Simulation summary

compound & symmetry & functional & result \\
\hline
LaAlN$_{2}$ & P3$_{1}$21 & r²SCAN & largest coupling of a longitudinal thickness vibration 1.3 %; largest longitudinal piezoelectric strain coefficient 4.8 pC/N; largest longitudinal piezoelectric stress coefficient 0.77 C/m²; largest transverse coefficient e31,f of a clamped film 1.17 C/m²; largest longitudinal piezoelectric voltage coefficient 27.3 mV m/N; largest harvesting figure e31,f²/ε 8.1 GPa \\
BaSO3 & R3m & r²SCAN & largest coupling of a longitudinal thickness vibration 20.4 %; largest longitudinal piezoelectric strain coefficient 35.3 pC/N; largest longitudinal piezoelectric stress coefficient 0.76 C/m²; largest transverse coefficient e31,f of a clamped film 0.40 C/m²; largest longitudinal piezoelectric voltage coefficient 408.4 mV m/N; largest harvesting figure e31,f²/ε 1.9 GPa \\
Mg$_{3}$Te$_{2}$I$_{2}$ & Pmn2$_{1}$ & r²SCAN+rVV10 & largest coupling of a longitudinal thickness vibration 5.3 %; largest longitudinal piezoelectric strain coefficient 12.2 pC/N; largest longitudinal piezoelectric stress coefficient 0.35 C/m²; largest transverse coefficient e31,f of a clamped film 0.19 C/m²; largest longitudinal piezoelectric voltage coefficient 187.0 mV m/N; largest harvesting figure e31,f²/ε 0.6 GPa \\
MgHfWO6 & R3 & r²SCAN & largest coupling of a longitudinal thickness vibration 11.4 %; largest longitudinal piezoelectric strain coefficient 14.8 pC/N; largest longitudinal piezoelectric stress coefficient 2.75 C/m²; largest transverse coefficient e31,f of a clamped film 2.39 C/m²; largest longitudinal piezoelectric voltage coefficient 52.5 mV m/N; largest harvesting figure e31,f²/ε 22.2 GPa \\
KBaTiNbO$_{6}$ & R3m & r²SCAN & largest coupling of a longitudinal thickness vibration 51.2 %; largest longitudinal piezoelectric stress coefficient 7.06 C/m²; largest transverse coefficient e31,f of a clamped film 15.26 C/m²; largest longitudinal piezoelectric voltage coefficient 118.3 mV m/N; largest harvesting figure e31,f²/ε 139.1 GPa; hydrostatic piezoelectric coefficient 24.7 pC/N \\